First-principles data

PBEsol gives the (11-20) CoFe surface (P-6m2) (7.5 Å slab) (remark: not the ground state) a density of states within about 0.2 eV of the Fermi energy of 0.951 states/eV per atom and a max. atomic spin moment ms of 2.950 μ_B.
PBE predicts that N substituting for O (site 3 of 3) in HfSn3O8 (C2/m) (6.25% N) has an a-axis length of 9.717 Å, a b-axis lattice constant of 6.502 Å, a c-axis length of 4.857 Å, a mean dopant–neighbour distance over the 3 closest atoms of 2.131 Å and a volume change per atom of 0.941 %.
PBE predicts that the (100) surface of AgCuAs2S2 (Pmn21) (5.8 Å film) has a conduction band minimum below the vacuum level of 3.94 eV.
HSE06@PBE gives the (11-20) surface of Cd2SSe (P3m1) (8.6 Å film) a calculated lowest direct bandgap of 2.457 eV.
optB88-vdW predicts that neutral interstitial selenium in CuSe (P4/nmm) (Se-rich environment, 32 atoms per supercell) (remark: doubtful: it includes the strain energy of another functional's geometry) has a formation enthalpy of 1.74 eV.
SevenNet-l3i5 (machine-learned potential) predicts that Li2TaNbO6 (R3) has an average volume per atom of 11.0 Å3/atom.
PBE gives the (11-20) ScAlO3 surface (R3c) (7.7 Å slab) an average nearest-neighbor distance of 1.886 Å, a slab thickness between the outermost nuclei of 6.708 Å and a minimum interatomic distance of 1.809 Å.
HSE06@PBE gives a nitrogen atom occupying an oxygen lattice site (site 2 of 3) in GeSi3O8 (C2/m) (12.5% N-doped) (remark: doubtful) a calculated largest gap near EF of 2.626 eV.